r2SCAN+rVV10//rev-vdW-DF2 gives the reaction Rh(CH2CHCH2)3(g) + 9/4 chd(g) → Rh(s) + 15/4 C6H6(g) + 21/4 H2(g) (chd: 1,3-cyclohexadiene) (remark: this method missed its lab check, putting depositions too far uphill) an electronic reaction energy ΔEr of -0.88 eV, a ΔG at 200 °C with each gas at 1 bar of -5.06 eV, a ΔG at 300 °C with each gas at 1 bar of -5.72 eV and a ΔG at 400 °C with each gas at 1 bar of -6.39 eV.
DFT-r2SCAN gives amorphous Ta50C25N25 with one added Mo atom (relaxation started from the biggest holes in the network, averaged over sites) (remark: not checked against measurements; a learned potential made the glass; an estimate, as the glass settled further at some sites; the glass settled further at some sites) a solution energy relative to bulk Mo of 0.36 eV.
RPBE//rev-vdW-DF2 gives Si3H8_ads + Br_ads → SiH3SiH2SiH2_ads + HBr_ads on the Si-terminated tetragonal MoSi2(112) surface pre-covered by 6.5 bromine atoms per square nanometre (1.24 nm² surface supercell) (remark: not checked against measurements; the surface itself rearranges; the layer rearranges into a higher form than its reference, and a lower one may exist; the layer has a lower arrangement that the search missed) an energy change of the surface reaction, each species adsorbed on its own of 1.06 eV.
DFT-r2SCAN predicts that the 17 O atoms (those within 4 Å of the defect) at an O vacancy holding one H (charge -1; as H on metal; the missing O was bonded to 1 In and 2 Ga; nearest metals Ga at 1.7 Å, In at 1.8 Å, Ga at 2.2 Å, Ga at 3.2 Å and Ga at 3.3 Å) in amorphous ternary oxide containing indium and gallium in a mole ratio of 1 to 5 (remark: not checked against measurements; a learned potential made the glass; metals trap two of the electrons, and in HSE06 such forms are almost never as stable as charge +1; without the cell's charged background, about 0.2 eV higher per unit of positive charge) has a site-averaged initial-state O 1s CLBE shift relative to the same sites without the defect of -0.13 eV.
DFT-r2SCAN predicts that a freestanding (111) thin film (t = 0.71 nm) of cubic Ag in Fm-3m (3-atomic-layer slab, ordered N adsorption on the top side at a coverage of 6.9 × 10¹⁴ atoms/cm², conduction along [10-1] at 300 K) (remark: not checked against measurements; magnetic here, unlike the bulk, perhaps spuriously; the adsorbed layer is unstable against desorbing as molecules) has a ballistic conductance per unit width at E − EF = -0.2 eV of 3.69 G₀/nm, a ballistic conductance per unit width at E − EF = -0.1 eV of 3.73 G₀/nm, a ballistic conductance per unit width at E − EF = +0.1 eV of 3.62 G₀/nm and a ballistic conductance per unit width at E − EF = +0.2 eV of 3.47 G₀/nm.
RPBE ΔSCF on r2SCAN+rVV10 geometries predicts that a C atom (bonded to H, 2 C and Ru, and to W of the surface; one of 2 alike) of intact adsorbed RuCp2 on bare W(110) surface (coverage 0.88 × 10¹⁴ cm⁻²) (remark: not checked against measurements; partly dissociated, with a bond stretched by over 18%) has a C 1s core-level shift relative to C bonded to H, 2 C and Ru in gas-phase RuCp2 (adsorbate-free surface's work function added) of -1.00 eV.
r2SCAN+rVV10 predicts that the band of the bend of CH bonded to two C and two Ta (the 2nd highest in wavenumber of 9 such; 2 modes per cell) at the reacting site after the step RuCp2 → Ru(C5H5)* + C5H5* on pristine Ta(110) (1.2 nm² supercell) (remark: such values missed their lab check in r2SCAN+rVV10; the product may have lower forms) has an ω_harm (intensity-weighted mean) of 1240 cm⁻¹ and a harmonic band position after H → D exchange of 1013 cm⁻¹.
ωB97M-V/C-PCM//B3LYP-D4 predicts that the aqueous HF plus H3O⁺ etching step breaking the Si-O bond of Si(C2H5)(CH3)2-OSiH3 (silylated oxide or low-k film cluster model) (3 more waters included explicitly, 1 mol dm⁻³ etchant with its components already associated, proceeds directly with no adduct) (remark: this method missed its lab check; the change with temperature is unreliable) has a decadic logarithm of the Eyring–Polanyi rate per bond in s⁻¹ at 80 °C with the pre-formed etchant complex at 1 mol dm⁻³ of -0.6.
HISS predicts that interstitial chlorine in amorphous indium gallium zinc oxide (In:Ga:Zn = 3:1:1) (at a site where it relaxes in charge state -1 to a chloride ion with Cl–In bond lengths of 2.52, 2.56 and 2.71 Å, Fermi level at the CBM, relative to ½Cl2) (remark: a learned potential made the glass; not checked against measurements; one site in one model; includes a lasting rearrangement of the glass) has a charged-state formation energy (q = -1) of -1.68 eV.
DFT-r2SCAN predicts that a Ga dangling bond (backed by two As and one O) near the interface of Al2O3 on cation-terminated In0.5Ga0.5As(001) (0.5 Å into the In0.5Ga0.5As from interface 2, the lower cation-terminated (001) face of In0.5Ga0.5As against Al2O3, total charge -1, reaction: Ga-H → bare Ga + H in a nearby bond) (remark: one path at one site in one model; the bonds that change differ from those named; not checked against measurements) has a forward energy barrier of 1.27 eV, an Ea,rev of 0.42 eV and a reaction energy (negative = exothermic) of 0.85 eV.
LC-ωPBE-D3(BJ)/SMD//B3LYP-D4 gives wet-etch cleavage of the Si-C bond of Si(OH)3-CF3 by HF2⁻ in water (cluster stand-in for an as-deposited or plasma-exposed low-k film) (associative attack at 1 molar etchant, with 3 more water molecules included explicitly) (remark: this method missed its lab check) a reactant-complex free energy at 25 °C, referenced to the free reactants of 8.3 kJ/mol, a G_rel of the Si–F bond-forming, H-transfer transition state TS1 (25 °C, zero at separated reactants) of 21.9 kJ/mol, a Gibbs free energy of the intermediate (adduct) relative to the separated reactants at 25 °C of -4.7 kJ/mol, a Gibbs free energy of TS2 (Si–C bond cleavage with H transfer) relative to the separated reactants at 25 °C of 70.8 kJ/mol and a ΔG of the product complex vs. separated reactants (25 °C) of -104.1 kJ/mol.
DFT-r2SCAN predicts that a Ga atom (bonded to 4 O; 3.38 Å from the defect) at interstitial H (charge +1; as a hydroxyl; nearest metals Ga at 2.5 Å, In at 2.7 Å, Zn at 2.8 Å, Ga at 3.1 Å and In at 3.1 Å) in a-InGaZnO (In:Ga:Zn = 3:2:1) (remark: not checked against measurements; a learned potential made the glass; includes a lasting rearrangement of the glass; without the cell's charged background, about 0.2 eV higher per unit of positive charge; with the core hole its sign may differ) has an initial-state Ga 1s core-level binding energy shift relative to the Ga average in the defect-free film of 0.25 eV and an initial-state Ga 1s core-level shift (CLS) from the same atom's binding energy in the pristine structure of 0.13 eV.
PBEsol on HSE06 geometries gives the Sc_Al-N_i associate in 2H-AlN (charge +2, spin 1/2, about Cs symmetry, nucleus: Al with 4 N at 1.83 to 1.93 Å, 1.93 Å from the atom with the most spin, mean of 2 alike) an aluminum-27 nuclear quadrupole coupling eQV_zz/h of 17.6 MHz and a net unpaired spin inside the atomic Voronoi polyhedron of 0.030 electrons.
PBEsol on HSE06 geometries gives the Al_Zr-N_O associate in m-ZrO2 (charge -1, spin 1/2, on the O site with 3 Zr at a mean 2.09 Å, about C1 symmetry, nucleus: O with 4 Zr at 2.13 to 2.31 Å, 3.07 Å from the atom with the most spin) (remark: this charge is never the stable one) an a_iso(¹⁷O) of -3.94 MHz, an anisotropic ¹⁷O hyperfine coupling constant b (A∥ = a + 2b) of -2.17 MHz, an electric quadrupole interaction constant eQV_zz/h of O-17 of -0.74 MHz and a net unpaired spin inside the atomic Voronoi polyhedron of 0.014 electrons.
rev-vdW-DF2 gives Co(tmeda)Cl2 adsorbed on Co/Si-terminated CoSi(100) precovered with 2.6 N(CH3)2 per nm² (1.56 nm² cell, tmeda: tetramethylethylenediamine) (remark: an adsorbed state may be short-lived) a shortest Co–Si bond length between adsorbate and surface of 2.22 Å, a shortest cobalt-cobalt bond from adsorbate to surface of 2.59 Å, a shortest N–Co bond length between adsorbate and surface of 2.23 Å, a shortest Cl–Co bond length between adsorbate and surface of 2.27 Å, a r_max(C–N), adsorbate-internal bonds of 1.49 Å and a r(C–C) within the adsorbate of 1.52 Å.
rev-vdW-DF2 predicts that the reaction Mo(C6H6)2* → Mo(cyclo[CCHCHCHCHCH])(C6H6)* + H* on Mo(321) precovered with 10.8 O per nm² (1.67 nm² surface supercell) (remark: this method missed its lab check on clean surfaces' barriers; includes a transfer of charge that depends on the cell, and is probably overstated; an adsorbed state may be short-lived; it may split as it lands) has an activation energy (Ea) relative to the adsorbed reactant state of 0.74 eV.
r2SCAN ΔSCF on r2SCAN+rVV10 geometries gives a surface Co atom (bonded to 9 Co, and to Ga of the adsorbate; level with the adsorbate-free surface's top heavy atom; one of 3 alike) beside reacted GaCl3 (split into ClGa (on Co) and 2 × Cl (on Co)) on bare Co(0001) (coverage 1.19 per nm²) (remark: its lab check passed, but had no case like this; other products may be lower; about the mean of a spin-split line) a Co 2p3/2 core-level shift with respect to the substrate line of -0.07 eV, a Co 2p3/2 BE shift from the substrate line (initial-state part only) of -0.13 eV and a final-state relaxation term in BE(Co 2p3/2) − BE(substrate Co 2p3/2) of 0.06 eV.
RPBE predicts that trigonal Ni2Al3 in P-3m1 (Ni2Al3-type (D5₁₃), relaxed shear on (11-20) along [0001]) (remark: the same calculation in r2SCAN missed its lab check; the indices depend on the axes' setting, which may be turned 180° about c from the usual one) has an ideal shear strength (first maximum of the true stress) of 11.6 GPa.
DD-PBE0 on HSE06 geometries gives the Te_Si-Zn_Si associate in Si-I (charge +1, spin 1/2, about Cs symmetry, nucleus: Te with 3 Si at 2.58 to 2.59 Å and 1 Zn at 2.69 Å, part of the defect, 3.94 Å from the atom with the most spin) (remark: probably depends on the cell's size; the isotropic part lacks core polarization) an isotropic ¹²⁵Te hyperfine coupling a of 36.4 MHz and an anisotropic ¹²⁵Te hyperfine constant b (A∥ = a + 2b) of -6.46 MHz.
dielectric-dependent r2SCAN hybrid on r2SCAN geometries gives P on Si's site at the C core of the 90° Shockley partial in SiC in F-43m (Burgers vector 1/6⟨112⟩, line along ⟨110⟩, glide plane (111), core structure: glide set, with the double-period reconstruction, one defect per 12.3 Å of line) (remark: the same calculation in r2SCAN missed its lab check in Si) a binding energy to the dislocation in charge state +1 (positive = attractive) of 0.30 eV.
harmonic transition-state theory on optB88-vdW//rev-vdW-DF2 predicts that the reaction Pt(Cp)* → Pt(cyclo[CCHCHCHCH])* + H* on Pt(111) (remark: the same calculation in rev-vdW-DF2 missed its lab check on barriers; an adsorbate's ring lies on the surface, and has nearly left its metal; the barrier may be too low, as DFT didn't follow the whole path) has a log10 kb (s⁻¹ per site, unit coverages) at 300 °C of 9.2.
PBE0-D3(BJ)/SMD//B3LYP-D4 predicts that the aqueous cleavage of the Sc-N bond of ScF2(H2O)-NHSc(OH)2(H2O) (a cluster model of ScN) by acid hydrolysis with H3O⁺ (3 further explicit waters, etchant at 1 mol/L, hydrolysis) (remark: this method missed its lab check; includes the metal's uptake of water; the metal may hold too few waters; forms with a further bridge, which can be much lower, were left out) has a reactant-complex free energy at 25 °C, referenced to the free reactants of -106.5 kJ/mol, a transition-state Gibbs energy measured from the separated reactants, for breaking of the Sc-N bond and transfer of H, 25 °C of -56.8 kJ/mol and a ΔG of the product complex vs. separated reactants (25 °C) of -156.3 kJ/mol.
DFT-HSE06 predicts that the Mg_Ti-N_O associate in anatase TiO2 in I4_1/amd (charge 0, spin 1/2, about Cs symmetry, nucleus: N with 1 O at 1.36 Å and 2 Ti at 1.95 to 2.02 Å, part of the defect and with the most spin) has a ¹⁴N A-tensor eigenvalue of smallest magnitude of -7.76 MHz, a ¹⁴N HFC principal value Aii (second largest in magnitude) of -11.6 MHz, an A(¹⁴N) principal value (largest in magnitude) of 97.1 MHz and a core-polarization contribution to the ¹⁴N isotropic hyperfine coupling constant of -36.2 MHz.
r2SCAN+rVV10//rev-vdW-DF2 predicts that the reaction Zr(MeCp)(CH3)* → Zr(MeCp)* + CH3* on Al-terminated D023-ZrAl3(110) (remark: the same calculation in rev-vdW-DF2 missed its lab check) has an activation energy (Ea) relative to the adsorbed reactant state of 0.63 eV.